Computed values

cubic Sc6In2ON (space group Fm-3m, #225)
functional: r²SCAN
modulus of rigidity (G): 80.1 GPa
Young's modulus E: 193 GPa
Poisson coefficient: 0.20
volumetric mass density: 5.00 g cm⁻³
hydrostatic bulk modulus: 108 GPa
universal anisotropy index (5G_V/GR + KV/KR − 6): 0.02

cubic SrPt6P2 (space group Pa-3, #205)
functional: r²SCAN
modulus of rigidity (G): 52.6 GPa
Young's modulus E: 144 GPa
Poisson coefficient: 0.37
volumetric mass density: 14.2 g cm⁻³
hydrostatic bulk modulus: 183 GPa
universal anisotropy index (5G_V/GR + KV/KR − 6): 0.00

orthorhombic Ca2PdSn (space group Amm2, #38)
functional: r²SCAN
modulus of rigidity (G): 11.9 GPa
Young's modulus E: 32.4 GPa
Poisson coefficient: 0.36
volumetric mass density: 4.57 g cm⁻³
hydrostatic bulk modulus: 35.3 GPa
universal anisotropy index (5G_V/GR + KV/KR − 6): 5.0

Ta5Ni4P4 (space group I4/m)
functional: r²SCAN
modulus of rigidity (G): 123 GPa
Young's modulus E: 316 GPa
Poisson coefficient: 0.28
volumetric mass density: 12.2 g cm⁻³
hydrostatic bulk modulus: 242 GPa
universal anisotropy index (5G_V/GR + KV/KR − 6): 0.07

Ba3Ti2NbO9 (space group P-3m1)
functional: r²SCAN+U
modulus of rigidity (G): 107 GPa
Young's modulus E: 266 GPa
Poisson coefficient: 0.24
volumetric mass density: 6.27 g cm⁻³
hydrostatic bulk modulus: 172 GPa
universal anisotropy index (5G_V/GR + KV/KR − 6): 0.02

orthorhombic Nb5Ru6Pt (space group Immm, #71)
functional: r²SCAN
modulus of rigidity (G): 83.2 GPa
Young's modulus E: 225 GPa
Poisson coefficient: 0.35
volumetric mass density: 11.2 g cm⁻³
hydrostatic bulk modulus: 255 GPa
universal anisotropy index (5G_V/GR + KV/KR − 6): 0.19

rhombohedral BaSrZnGa (space group R3m, #160)
functional: r²SCAN+rVV10
modulus of rigidity (G): 10.3 GPa
Young's modulus E: 26.0 GPa
Poisson coefficient: 0.26
volumetric mass density: 4.14 g cm⁻³
hydrostatic bulk modulus: 17.7 GPa
universal anisotropy index (5G_V/GR + KV/KR − 6): 2.2

monoclinic Mg8Pt2In (space group C2/m, #12)
functional: r²SCAN
modulus of rigidity (G): 15.2 GPa
Young's modulus E: 41.5 GPa
Poisson coefficient: 0.36
volumetric mass density: 4.97 g cm⁻³
hydrostatic bulk modulus: 50.0 GPa
universal anisotropy index (5G_V/GR + KV/KR − 6): 4.2

orthorhombic HfTi (space group Cmcm, #63)
functional: r²SCAN
modulus of rigidity (G): 60.3 GPa
Young's modulus E: 153 GPa
Poisson coefficient: 0.27
volumetric mass density: 9.47 g cm⁻³
hydrostatic bulk modulus: 109 GPa
universal anisotropy index (5G_V/GR + KV/KR − 6): 0.22

cubic Ba2SrWO6 (space group Fm-3m, #225)
functional: r²SCAN
modulus of rigidity (G): 45.8 GPa
Young's modulus E: 121 GPa
Poisson coefficient: 0.33
volumetric mass density: 6.68 g cm⁻³
hydrostatic bulk modulus: 116 GPa
universal anisotropy index (5G_V/GR + KV/KR − 6): 2.3

monoclinic IrGe2 (space group C2/m, #12)
functional: r²SCAN
modulus of rigidity (G): 77.7 GPa
Young's modulus E: 201 GPa
Poisson coefficient: 0.29
volumetric mass density: 11.4 g cm⁻³
hydrostatic bulk modulus: 160 GPa
universal anisotropy index (5G_V/GR + KV/KR − 6): 0.60

orthorhombic CrRuAs (space group Pnma, #62)
functional: r²SCAN
modulus of rigidity (G): 84.5 GPa
Young's modulus E: 215 GPa
Poisson coefficient: 0.27
volumetric mass density: 8.50 g cm⁻³
hydrostatic bulk modulus: 154 GPa
universal anisotropy index (5G_V/GR + KV/KR − 6): 0.17